Calculated properties

Formula & Symmetry & Case & Method & Remark & Result \\
\hline
Al7BN8 & Cm, monoclinic & La_{B}, chemically ordered alloy & r2SCAN with HSE06 band edges & the carriers may be the host's own; a further charge may be stable & lowest stable charge state 0.00 e \\
InGaZnO4 & P2/m & Ga on Zn's site next to a vacancy of Zn, with its cations ordered, in its lowest form at each charge & HSE & not checked against measurements & relaxation volume for q = -1, E_F at the VBM -3.3 Å3; relaxation volume at charge -1, Fermi level at the bottom of the conduction band -7.0 Å3; change in formation energy per unit tensile biaxial strain in the (001) plane for charge state -1 with the Fermi level at the valence band maximum -41 meV/%; slope of defect formation energy vs. tensile strain, uniaxial stress along [100], charge -1, Fermi level at the valence band edge -7 meV/% \\
(100)-oriented orthorhombic Hf0.5Zr0.5O2 on amorphous SiO2 & - & O vacancy (charge +2; 4.6 Å into the amorphous SiO2 from the interface; nearest its centre are Si at 2.3 Å, O at 2.4 Å and O at 2.5 Å) in a stack & PBEsol on HSE06 geometries & atoms' shifts narrowly missed their lab check; one small model of the interface; the alloy is an ordered stand-in; atoms move off their sites & defect-induced chemical shift of the oxygen 1s binding energy (initial state, one atom, higher-valued of 2 environments at 3.7 Å from the defect centre) 0.27 eV; change in O 1s binding energy on introducing the defect (initial-state model, single atom, lower in value of 2 kinds of site 3.9 Å from the defect centre) 0.38 eV; defect-induced chemical shift of the oxygen 1s binding energy (initial state, one atom, higher-valued of 2 environments at 3.9 Å from the defect centre) 0.55 eV; defect-induced initial-state ΔE_B(Si 2p) for one atom at a distance of 3.9 Å from the defect center 0.59 eV; defect-induced initial-state ΔE_B(Si 2p) for one atom at a distance of 4.0 Å from the defect center 0.22 eV \\
elementary step CoCl* → Co* + Cl* on Co/Si-terminated CoSi(100) & - & - & rev-vdW-DF2 & - & Co-Cl separation at the saddle point for the dissociating bond 3.19 Å; magnitude of the imaginary frequency at the transition state in the rigid-slab approximation 98 cm⁻¹; net atomic Bader charges summed over the adsorbate in the transition state -0.73 e; zero-point vibrational energy correction to the forward reaction barrier -0.01 eV \\
Nb & Im-3m & Ga on Nb's site next to a vacancy of Nb, in the lowest form on its migration path & r²SCAN & the same calculation in PBEsol missed its lab check & defect relaxation volume -11.3 Å3 \\
the reaction CCHOH* → CHC* + OH* on Ru(0001) & - & - & non-spin-polarized r2SCAN+rVV10//rev-vdW-DF2 & the same calculation in rev-vdW-DF2 missed its lab check; these minima needn't be the lowest & ΔE‡_fwd relative to the local minimum adjoining the TS on the reactant side 0.634 eV; transition-state energy relative to the local minimum just after it on the reaction path 1.329 eV \\
P-doped 3C-SiC (F-43m) with 3.7% of the Si sites substituted (1.8×10²¹ cm⁻³) & - & periodically repeated neutral dopants, lattice constants fixed at the undoped r2SCAN values, no SOC & r²SCAN & not checked against measurements & relative band velocity at E_F (doped/undoped, with the dopant-array band-folding correction) 0.99; Fermi-surface spectral weight of the unfolded band 98 %; P-projected weight of the band at E_F 6.0 %; wavefunction weight of the undoped band on the replaced atom at k_F 2.6 % \\
freestanding (001)-oriented HfO2 thin film 4 cation layers thick, cut from the ferroelectric orthorhombic Pca2_1 phase & - & P ∥ c, 2 H2O(ads) per face, 26 Å² cell & one-shot HSE06 on r2SCAN+rVV10 orbitals and geometries & the same calculation in r2SCAN+rVV10 missed its lab check; includes the effect of the field from its faces' net charge; it may have no barrier to the lower form; rough, as the bare film leaves this phase; only metastable & energy of adsorption on the initially bare film, per H2O (negative when energetically favoured) -1.078 eV \\